[ωB97M-V//r2SCAN+rVV10] NiCl2 bulk phase (R-3m), etch reaction NiCl2(s) + HBr(g) → NiClBr(g) + HCl(g) (remark: only r2SCAN+rVV10 has a lab check's verdict): overall reaction energy per atom removed = 2.48 eV
[r²SCAN] amorphous InGaZnO4 (cooled at 3 K/ps) (remark: a learned potential made the glass): mean coordination number of O = 3.52
[HSE] wurtzite GaN co-doped with Zn (12.5% of cation sites) and Sn (12.5% of cation sites), stress-free, Ga36Zn6Sn6N48 SQS supercell, one configuration (remark: not checked against measurements): static permittivity perpendicular to c (at fixed strain) = 10.08, static permittivity along c (at fixed strain) = 11.40
[r2SCAN+rVV10] B2H6 adsorbed on bare Ni(111), coverage 1.20 per nm², intact (remark: at best metastable, as a reacted form is lower in r2SCAN+rVV10): deformation energy of the surface = 0.08 eV, deformation energy of the adsorbate = 1.38 eV, interaction energy of the deformed adsorbate and surface = -2.53 eV, nonlocal dispersion term of the adsorption energy = -0.31 eV
[r2SCAN + T-matrix and Boltzmann transport] c-boron monophosphide, substitutional Sb impurity at the B site, q = +2, defect density 1×10²⁰ cm⁻³, without phonon-carrier scattering (remark: this method missed its lab check on dopants that give free carriers): mean phonon-defect scattering rate from the force-constant change alone (1.5 THz) = 0.028 ns⁻¹, mean phonon-defect scattering rate from the force-constant change alone (2 THz) = 0.091 ns⁻¹, mean phonon-defect scattering rate from the force-constant change alone (3 THz) = 0.52 ns⁻¹, mean phonon-defect scattering rate from the force-constant change alone (4 THz) = 2.0 ns⁻¹, mean phonon-defect scattering rate from the force-constant change alone (6 THz) = 29 ns⁻¹, mean phonon-defect scattering rate from the force-constant change alone (8 THz) = 120 ns⁻¹
[PBEsol on r2SCAN+rVV10 geometries] free-standing (100) film of 2 cation layers cut from body-centred tetragonal (P42/mnm) GaN, Miller indices referred to a 5.5 × 5.5 × 3.2 Å cell, clean surface (remark: not checked against measurements): surface energy (mean of both faces) = 1.1 J/m², energy relative to the bulk wurtzite (P63mc) phase = 698.4 meV per cation, energy of the crystal that it was cut from relative to the bulk wurtzite (P63mc) phase = 114.1 meV per cation, magnitude of the difference between its faces' vacuum levels = 0.00 eV
[harmonic transition-state theory on rev-vdW-DF2] CH3C(CH)CH3(ads) → CH3C(C)CH3(ads) + H(ads) on the Mo(110) surface (remark: this method missed its lab check on barriers): log10 of the forward rate constant in s⁻¹ (200 °C) = 10.1, log10 of the forward rate constant in s⁻¹ (300 °C) = 10.8, log10 of the forward rate constant in s⁻¹ (400 °C) = 11.3, log10 of the backward rate constant in s⁻¹ (300 °C, per site at unit coverages) = 5.6
[r2SCAN+rVV10//rev-vdW-DF2] the reaction 1/3 Ru(s) + Zn(C2H5)2(g) → 1/3 RuZn3(s) + 3/2 C(s) + 5/2 CH4(g) (remark: this method missed its lab check, putting depositions too far uphill): electronic reaction energy = -2.72 eV, reaction free energy with each gas at 1 bar (200 °C) = -3.47 eV, reaction free energy with each gas at 1 bar (300 °C) = -3.61 eV, reaction free energy with each gas at 1 bar (400 °C) = -3.74 eV
[scalar-relativistic Hartree-Fock] N + Ca system (two neutral atoms in free space), pair energy minus the sum of the isolated-atom energies, lowest state found (remark: not checked against measurements): interaction energy (0.9 Å apart) = 43.31 eV, interaction energy (1 Å apart) = 27.13 eV, interaction energy (1.1 Å apart) = 17.66 eV, interaction energy (1.2 Å apart) = 12.18 eV, interaction energy (1.3 Å apart) = 8.762 eV, interaction energy (1.4 Å apart) = 6.390 eV
[scalar-relativistic CCSD(T)] K + Pb system (two neutral atoms in free space), lowest-lying state found, unrestricted orbitals (remark: less sure, as one determinant describes the pair poorly; unlike r2SCAN's): net number of unpaired spins (0.5 Å apart) = 1
[GGA-PBEsol] charge-compensated Co-doped tetragonal Hf0.5Zr0.5O2 (P42/nmc) with Co on 6.25% of cation sites and vacancies on 3.12% of O sites, stress-free, Hf15Zr15Co2O62 SQS supercell, one configuration (remark: not checked against measurements): shortest edge of the pseudocubic cell = 5.056 Å, middle edge of the pseudocubic cell = 5.062 Å, longest edge of the pseudocubic cell = 5.140 Å
[HSE06 ΔSCF on r2SCAN+rVV10 geometries] am-Al2O3 with a surface OH concentration of 7.2 per nm², surface Al atom (bonded to 4 O; 3.1 Å below the adsorbate-free surface's top heavy atom) beside reacted Mo(NMe2)4 (turned into C8H25MoN4 (with H from the slab, on O)), adsorbate coverage of 0.90 per nm² (remark: its lab check passed, but had no case like this; one small patch, and a learned potential made the glass; the surface is metastable, as it has a lower form; other products may be lower): core-level Al 2p3/2 binding-energy shift (relative to the substrate's own line) = 0.27 eV
[harmonic transition-state theory on RPBE//rev-vdW-DF2] Al–ligand bond scission in adsorbed Al(CH3CH(CH2)CH3)3F yielding surface-bound Al(CH3CH(CH2)CH3)2F and CH3CH(CH2)CH3 fragments on Al/Rh-terminated RhAl(110): log10 of the forward rate constant in s⁻¹ (200 °C) = 6.2, log10 of the forward rate constant in s⁻¹ (300 °C) = 7.5, log10 of the forward rate constant in s⁻¹ (400 °C) = 8.4, log10 of the backward rate constant in s⁻¹ (300 °C, per site at unit coverages) = 1.1
[optB88-vdW//r2SCAN+rVV10] amorphous SiO2 after drying, with exposed, strained Si and a free OH coverage of 1.4 per nm², reaction RuO4 → RuO4* (with its Ru=O added across a bond of the surface's Si, which opens), supercell area of 1.45 nm² (remark: not checked against measurements; one patch of a glass that a learned potential made; the slab has a lower form): reaction energy (from the separated reactants to the adsorbed products) = -0.93 eV
[binary-encounter-Bethe (BEB) theory on Hartree-Fock orbitals with an ωB97M-V threshold] gaseous TaClBr, name: bromochlorotantalum (remark: not checked against measurements; Hartree-Fock's electronic state may differ from DFT's; a ground state's spin is unsure): peak total electron-impact ionization cross section = 12.7 Å², electron energy at the peak of the ionization cross section = 62 eV
[r2SCAN+rVV10] HF adsorbed on Si(111), with one CH3 on each top Si atom, coverage 0.87 per nm², intact: net Bader charge on the adsorbate = -0.03 e, vacuum level shift on adsorption = 0.52 eV